## ScTiCu₄Al₂ [#123]
GGA-PBEsol results
cell volume per atom: 14 A^3/atom